First-principles data

CH$_{3}$OH* → CH$_{3}$O* + H* step on the (111) facet of Ir precovered with 1.9 hfac per nm², 1.61 nm² cell, hfac: hexafluoroacetylacetonate; RPBE//rev-vdW-DF2 (remark: the barrier may be too high, as the path starts above the reactants' lowest state; the reactant is unbound in this method, so this means little); intrinsic activation energy of the surface step, from the adsorbed reactant 1.20 eV